Within TM, an atomically thin sheet of monoclinic In6Ga2TeSe7 (space group Cm) (2 layers) (remark: doubtful) is found to have an ionization potential of 5.47 eV.

The (10-10) face of hexagonal Rb2NaAs (rubidium sodium arsenide) (space group P63/mmc) (9.3 Å film) was studied in r2SCAN+D4, where its ionization potential equals 2.18 eV.

In the lab, CdS (phase not stated) shows an ionisation energy of 7.26 eV (photothreshold). Within DFT-LDA, the (001) face of tetragonal cadmium sulphide (space group P42/mnm) (10.4 Å film) is found to have an ionization potential of 6.05 eV.

The (110) face of orthorhombic InGa2Sb3 (indium gallium antimonide) (space group Cmc21) (8.6 Å film) was studied in GGA-PBEsol, where its ionization potential equals 4.71 eV.

Within HISS, a Vac_O[0] center (site 5 of 6) in a sheet of HBiSe2O6 (30-atom cell) (remark: doubtful) is found to have an ionization potential of 5.85 eV.

The (010) face of orthorhombic Hg2Zn3S2Te3 (space group Imm2) (8.5 Å film) was studied in r²SCAN, where its ionization potential equals 4.97 eV.

The (100) face of tetragonal Cu2AlBS4 (space group I-4) (5.1 Å film) was studied in HSE (remark: doubtful: the cells may differ in a second way, such as a distortion that only some of them made, so their differences needn't come from the stated change), where its ionization potential equals 5.98 eV.

The (010) surface of InScN2 (space group Pmc21) (18.3 Å film) was studied in GGA-PBEsol, where its ionization potential equals 5.29 eV.

As measured, AlAs (F-43m) has an ionisation energy of 6 eV. Within GGA-PBEsol, the (11-20) surface of wurtzite AlAs (space group P63mc) (10.0 Å film) is found to have an ionization potential of 5.47 eV.

Within HSE, the (11-20) face of rhombohedral KLaSSe (space group R3m) (4.3 Å film) is found to have an ionization potential of 5.43 eV.

Within HISS, the (100) face of tetragonal K2CdGeO4 (space group I-4) (5.9 Å film) is found to have an ionization potential of 5.81 eV.

Within GGA-PBEsol, the (100) face of orthorhombic Al5P2AsSb2 (space group Imm2) (8.2 Å film) is found to have an ionization potential of 5.31 eV.

Within HSE, the (100) face of tetragonal Rb2MgCl2Br2 (space group I4/mmm) (7.5 Å film) is found to have an ionization potential of 6.40 eV.

Within HISS, the (100) surface of Li2EuGeS4 (space group I-42m) (9.7 Å film) is found to have an ionization potential of 6.52 eV.

The (100) face of monoclinic B5As3Sb2 (space group C2) (15.7 Å film) was studied in DFT-LDA, where its ionization potential equals 5.45 eV.

Within BEEF-vdW, the (010) surface of SrSn2Te3 (space group Immm) (9.6 Å film) is found to have an ionization potential of 4.42 eV.